DFT results

Q: What does HSE06 give for Cs2CdSbH (space group P2_1/m)?
A: The calculated band gap is 2.01 eV.

Task: estimate the HSE06 result for AgI3 (space group R-3m) (at 4.5 GPa).
Answer: calculated band gap 0.55 eV

Task: estimate the HSE06 result for RbRaF6 (space group Pm-3).
Answer: calculated band gap 0.00 eV

Q: What does GW (G0W0 from r2SCAN) give for CsH5P2O8 (space group P-1)?
A: The calculated band gap is 8.95 eV.

Task: estimate the GW (G0W0 from r2SCAN) result for C18H10O2 (space group P21/c).
Answer: calculated band gap 4.51 eV

Q: What does HSE12 give for FeBiO4 (space group I4_1/a) (at 6 GPa)?
A: The calculated band gap is 0.00 eV.

Task: estimate the r2SCAN result for Cs3KRb2Se6 (space group Imm2).
Answer: calculated band gap 1.60 eV

Q: What does vdW-DF3-opt1 give for Pb3CdS4 (space group Amm2)?
A: The calculated band gap is 0.58 eV.

Task: estimate the v2-sregTM result for CdSn4Se5 (space group I4/mmm).
Answer: calculated band gap 0.00 eV

Task: estimate the HSE06 result for NaTiS2 (space group P-3m1) (at 10 GPa).
Answer: calculated band gap 0.00 eV

Q: What does DD-RSH-CAM give for CS2 (space group Pnma) (at 1 GPa)?
A: The calculated band gap is 5.06 eV.

Q: What does TM give for MoWIr4Al2 (space group P4/mmm)?
A: The calculated band gap is 0.00 eV.

Task: estimate the PBEsol result for cubic Laves phase TiCr2 (at 8 GPa).
Answer: calculated band gap 0.00 eV

Q: What does RS-DDH give for B3 BeS?
A: The calculated band gap is 4.36 eV.
Experiment gives BeS (F-43m) a band gap of 5.5 eV.

Q: What does HSE06+D3(BJ) give for TaPt3Se8 (space group C2/m) (at 6 GPa)?
A: The calculated band gap is 0.00 eV.

Task: estimate the HSE06 result for SrTi3O7 (space group P2_1/m) (+2% uniaxial strain along [100], other dimensions held).
Answer: calculated band gap 4.03 eV

Task: estimate the r2SCANh result for Ag2CdSnSe2Te2 (space group C2).
Answer: calculated band gap 0.68 eV

Task: estimate the DD-r2SCANH result for InAl5As4P2 (space group P3m1) (at 6 GPa).
Answer: calculated band gap 2.34 eV

Task: estimate the HSE06 result for CaMgTi4O8 (space group Amm2) (remark: doubtful).
Answer: calculated band gap 0.83 eV

Q: What does optB88-vdW give for Sc2MnCo3 (space group Cmmm)?
A: The calculated band gap is 0.00 eV.

Task: estimate the r2SCAN result for Pd3InSn3Bi (space group Pmm2) (at 4.5 GPa).
Answer: calculated band gap 0.00 eV

Q: What does HSE06 give for MgAg2SiOSe3 (space group Cm)?
A: The calculated band gap is 1.00 eV.

Task: estimate the r2SCAN result for Sn3Si (space group Pmma).
Answer: calculated band gap 0.00 eV

Q: What does LDA give for TiSnVS6 (space group P-31c)?
A: The calculated band gap is 0.00 eV.